Simulation summary

Crystal	Symmetry	System	Functional	Remark	Formation energy [eV]
Mg1 Pd4 Pt4	I4/mmm	neutral Pt-on-Pd antisite, relative to the pure elements, supercell of 27 atoms	mBEEF	doubtful: it includes the strain energy of another functional's geometry	-0.05
Mo1 S4 V1	-	neutral S vacancy defect (next to 1 Mo and 2 V) in a sheet, relative to the pure elements, supercell of 36 atoms	r²SCAN+SOC	-	1.80
C4 Hf1 Ta4 V1	P2/m	neutral C vacancy defect (next to 2 Hf, 3 Ta and 1 V), relative to the pure elements, supercell of 30 atoms	r²SCAN+SOC	doubtful: it includes the strain energy of another functional's geometry	2.32
Sc3Ga3Al2N8	P-4	neutral Sc-on-Ga antisite (site 2 of 2), 32-atom cell, from the pure elements	AM05	doubtful: it includes the strain energy of another functional's geometry	-1.85
C4 Hf3 Ti2 W3	P3m1	neutral Ti-on-Hf antisite (site 3 of 3), relative to the pure elements, supercell of 48 atoms	SG4	doubtful: it includes the strain energy of another functional's geometry	0.13
O6 Ra2 Te1 Zn1	Fm-3m	neutral Ra vacancy defect, relative to the pure elements, supercell of 30 atoms	MS1	doubtful: it includes the strain energy of another functional's geometry	9.29
Ba2Bi2S5	C2/m	neutral S vacancy (site 2 of 3), 36-atom cell, from the pure elements	optB88-vdW	doubtful: it includes the strain energy of another functional's geometry	2.59
Mo2 Si4 Ta1 Ti1	Pmm2	neutral Si vacancy defect (next to 4 Mo, 6 Si, 1 Ta and 1 Ti), relative to the pure elements, supercell of 32 atoms	hybrid DFT (HSE06)	doubtful: it includes the strain energy of another functional's geometry	2.39
Ta2Nb5	I4/mmm	neutral Nb vacancy (site 3 of 3), 35-atom cell, Nb-rich	PET-OMAD-S (machine-learned potential)	-	2.65
ordered AlP0.5As0.5	R3m	neutral As vacancy defect (site 4 of 4), relative to the pure elements, supercell of 48 atoms	TPSS	doubtful: it includes the strain energy of another functional's geometry	3.96
ordered Ga0.75Al0.25As0.375Sb0.625	Pm	neutral Ga vacancy defect (site 2 of 6), relative to the pure elements, supercell of 32 atoms	DFT (r2SCAN)	doubtful: it includes the strain energy of another functional's geometry	2.46
Si7Ge2Sn5	Cm	neutral Ge vacancy (next to 1 Si and 3 Sn), 42-atom cell, from the pure elements	hybrid DFT (HSE06)	doubtful: it includes the strain energy of another functional's geometry	2.12